Within HSE, Ru₂PtNiAl₄ (space group P4mm, No. 99) is found to have a calculated band gap of 0.00 eV.
Ti₄MnSe₈ (space group R-3m, No. 166) was studied in HSEsol, where its calculated band gap equals 0.00 eV.